{"compound": "palladium tin fluoride PdSn7F32", "space_group": "P4/mmm", "system": "anion: F", "method": "optB86b-vdW", "hydrolysis energy (forming HF) [eV per H₂O]": -1.06}